low-density non-crystalline InGaZnO4 (mass density 5.53 g/cm³), O atom (bonded to 1 In, 1 Ga and 1 Zn at 1.82 to 2.10 Å), sample 6, generated by quenching, no defect introduced by r²SCAN with semicore states (remark: such values missed their lab check; a learned potential made the glass) -> quadrupole coupling C_Q of ¹⁷O 5.26 MHz